Calculated properties

UAs in Pm3̄m, #221, neutral uranium monovacancy (VU), 32-atom cell, As-rich growth conditions by PET-OMat-S (machine-learned potential) -> defect formation energy -0.7 eV